Computed values

| crystal | symmetry | method | volume [Å³/atom] |
|---|---|---|---|
| Sc2Mn | I4/mcm | PBE | 19.9 |